At the r²SCAN+rVV10 level, the short-circuited V/PbZr0.5Ti0.5O3/V heterostructure (tetragonal P4mm film, all layers (001)-oriented) (16 cation planes thick, ending in (Zr,Ti)O2 below and PbO above, ordered alloy, bcc V strained to fit the film, single domain, polarized away from the top interface) (remark: the same calculation in HSE06 missed its lab check; the electrode is strained by up to 5.3%; an interface reacted; carriers spilled into the film in r2SCAN+rVV10, so barriers and fields reflect a pinned band edge, not the interface) shows a Φn (P pointing away from the interface) of 1.26 eV, an EC − EF at the interface that the polarisation points towards of -0.31 eV, a hole injection barrier at the electrode from which the polarization points away of 1.57 eV and a hole injection barrier at the electrode to which the polarization points of 3.14 eV.
At the PBEsol with a finer k-mesh on r²SCAN+rVV10 geometries level, a short-circuited TiN(111)/Al0.67Sc0.33N(0001)/TiN(111) capacitor with a wurtzite film and Ti-terminated electrodes (8 cation planes thick, ordered alloy with zigzag chains of the rarer cation, rock-salt TiN strained to fit the film, single domain, with Al in place of the metal of the electrode's first plane at its top interface, polarized away from the top interface) (remark: the same calculation in HSE06 missed its lab check; the electrode is strained by up to 5.6%; an interface reacted) shows a Φn (P pointing away from the interface) of 0.37 eV, an EC − EF at the interface that the polarisation points towards of 1.45 eV, a hole injection barrier at the electrode from which the polarization points away of 2.44 eV and a hole injection barrier at the electrode to which the polarization points of 1.36 eV.
According to PBEsol in Quantum ESPRESSO on r²SCAN+rVV10 geometries, the short-circuited Ag/BaTiO3/Ag heterostructure (tetragonal P4mm film, all layers (001)-oriented) (17 cation planes thick, ending in BaO, fcc Ag strained to fit the film, abrupt single-domain model) (remark: the same calculation in HSE06 missed its lab check; sensitive to the k-mesh) has a Φn (P pointing away from the interface) of 1.11 eV, an EC − EF at the interface that the polarisation points towards of 0.42 eV, a hole injection barrier at the electrode from which the polarization points away of 0.70 eV and a hole injection barrier at the electrode to which the polarization points of 1.39 eV.
According to HSE06 band edges on the r²SCAN+rVV10 line-up, a shorted capacitor of polar (Pca21) ZrO2 (001) between Mo(110) electrodes (8 cation planes thick, bcc Mo strained to fit the film, abrupt single-domain model, polarization counted from cubic fluorite, with 1 O removed for each outermost cation at its top interface, polarized away from the top interface) (remark: this method missed its lab check) has a Φn (P pointing away from the interface) of 1.61 eV, an EC − EF at the interface that the polarisation points towards of 1.81 eV, a hole injection barrier at the electrode from which the polarization points away of 3.94 eV and a hole injection barrier at the electrode to which the polarization points of 3.74 eV.
According to HSE06 band edges on the r²SCAN+rVV10 line-up, a shorted capacitor of polar (Pca21) HfO2 (001) between Ti-ended TiN(111) electrodes (10 cation planes thick, rock-salt TiN strained to fit the film, abrupt single-domain model, polarization counted from cubic fluorite) (remark: this method missed its lab check) has a Φn (P pointing away from the interface) of 1.61 eV, an EC − EF at the interface that the polarisation points towards of 1.68 eV, a hole injection barrier at the electrode from which the polarization points away of 4.53 eV and a hole injection barrier at the electrode to which the polarization points of 4.46 eV.
At the LDA on r²SCAN+rVV10 geometries level, a polar orthorhombic Hf0.5Zr0.5O2(111) thin film (space group Pca2_1) with rhodium (111) top and bottom electrodes shorted together (6 cation planes thick, ordered alloy, fcc Rh strained to fit the film, abrupt single-domain model, polarization counted from cubic fluorite, with 1/2 O removed and 1/2 N added for each outermost cation at its top interface, polarized away from the top interface) (remark: the same calculation in HSE06 missed its lab check) shows a Φn (P pointing away from the interface) of 1.57 eV, an EC − EF at the interface that the polarisation points towards of 1.84 eV, a hole injection barrier at the electrode from which the polarization points away of 2.40 eV and a hole injection barrier at the electrode to which the polarization points of 2.13 eV.
At the RPBE on r²SCAN+rVV10 geometries level, a polar Pca2_1 Hf0.5Zr0.5O2(001) slab between the (110) faces of two molybdenum electrodes shorted together (8 cation planes thick, ordered alloy, bcc Mo strained to fit the film, abrupt single-domain model, polarization counted from cubic fluorite, with Mg in place of all the outermost cations and 1 O removed for each outermost cation at its top interface, polarized toward the top interface) (remark: the same calculation in HSE06 missed its lab check; the film became distorted at an interface) shows a Φn (P pointing away from the interface) of 1.51 eV, an EC − EF at the interface that the polarisation points towards of 2.20 eV, a hole injection barrier at the electrode from which the polarization points away of 2.65 eV and a hole injection barrier at the electrode to which the polarization points of 1.96 eV.
According to TASK on r²SCAN+rVV10 geometries, a shorted capacitor of tetragonal (P42/nmc) HfO2 (100) between Ta-ended TaN(111) electrodes (8 cation planes thick, clamped to the polar phase's lattice, pseudocubic indices, fourfold axis in the plane along the polar phase's long axis, rock-salt TaN strained to fit the film, abrupt single-domain model) (remark: the same calculation in HSE06 missed its lab check; an electrode reconstructed) has an electron injection barrier (average of top and bottom contacts) of 1.21 eV and an average p-type Schottky barrier height of the two interfaces of 4.85 eV.